DFT results

GGA-PBEsol run on HfNbVWO8 (space group Pmmm, No. 47) finished: net magnetization = 0.2 Bohr magnetons per atom